DFT results

Calculations on Ta(CH3C(CH2)(CH3)N)(N(CH3)2)3 adsorbed on Si-terminated TaSi2(10-12) with rev-vdW-DF2 yield a minimum adsorbate–surface Ta–Si distance of 2.78 Å, a minimum adsorbate–surface C–Si distance of 1.92 Å, a minimum adsorbate–surface H–Ta distance of 2.24 Å, a minimum adsorbate–surface N–Si distance of 1.88 Å, a longest C–C bond in the adsorbed species of 1.56 Å and a largest Ta-N bond length inside the adsorbate of 2.33 Å.